Calculated properties

[HSE06-D3(BJ)//r²SCAN+rVV10] F-Si(100) surface (2×1, 1 F on each dimer atom), etch step (*Si)SnF3 + F2(g) → *SiF + SnF4(g) (F2 breaking the last Sn-Si back bond; once the site has reacted with 2 F2; Sn in place of the reacting Si atom), simulation box with 1.18 nm² in-plane area (remark: its k-points omit Γ, so the gap may be too wide): calculated pre-reaction bandgap of the thin slab with surface states = 2.09 eV, E_HOMO − E_vac of the slab before reaction = -7.54 eV, lowest unoccupied orbital energy of the initial slab on the absolute vacuum scale = -5.46 eV
[HSE06-D3(BJ)//r²SCAN+rVV10] OH-terminated SiO2(101) (α-cristobalite, single silanols, 4.9 OH nm⁻²), etch step (*O)3ZrF + HF(g) → (*O)2ZrF2···*OH (HF adding across the Zr-O back bond; Zr in place of the reacting Si atom), simulation box with 1.63 nm² in-plane area: calculated pre-reaction bandgap of the thin slab with surface states = 7.64 eV, E_HOMO − E_vac of the slab before reaction = -9.11 eV, lowest unoccupied orbital energy of the initial slab on the absolute vacuum scale = -1.47 eV, calculated band gap of the thin slab at the transition state, including surface states = 7.35 eV, calculated E_gap (thin slab, incl. surface states, products adsorbed) = 7.41 eV